Q: What does r2SCAN meta-GGA give for Zr_{La} in Rb₂LaOsO₆ (#225) (1 out of 4)?
A: The length of lattice vector a is 8.481 Å, the mean distance between the dopant and its 6 nearest neighbours is 2.239 Å and the relative change in mean atomic volume is -3.017 %.

Q: What does r2SCAN meta-GGA give for Cd_{Mg} in Sr₄Mg₃ (#65) (1 out of 12)?
A: The length of lattice vector a is 6.682 Å, the lattice constant b is 11.66 Å, the cell length c is 7.122 Å, the mean distance between the dopant and its 12 nearest neighbours is 3.696 Å and the relative change in mean atomic volume is -0.841 %.